Task: estimate the r2SCAN result for a (101)-oriented rutile VO₂ surface (slab thickness = 4.8 Å).
Answer: surface energy 1.0 J/m2

Q: What does PET-OMat-S (machine-learned potential) give for a (112̄0)-oriented CsBiSTe surface (space group R3m) (slab thickness = 13.0 Å)?
A: The surface energy is 0.1 J/m2.

Q: What does HSE06 give for a (100)-oriented TiCu₄ surface (space group I4/m) (slab thickness = 5.8 Å) (remark: doubtful: it includes the strain energy of another functional's geometry)?
A: The surface energy is 2.2 J/m2.

Task: estimate the LDA result for the (010) surface of RbAgH2Br4 (space group I222) (8.1 Å film) (remark: doubtful: it includes the strain energy of another functional's geometry).
Answer: surface energy 0.2 J/m2